{"compound": "Ba2SrTi3O9", "space_group": "Amm2", "system": "-1.5% biaxial strain in the (001) plane", "method": "GGA-PBEsol", "longest center-to-vertex distance in the O coordination polyhedron [Å]": 2.105, "strain perpendicular to the (001) plane [%]": 0.947}